[HSE06 hybrid DFT] cadmoselite (CdSe), iridium-on-cadmium substitution: dNN(Ir–Se) at q = +2 = 2.38 Å, Ir off-site displacement, q = +2 = 0.09 Å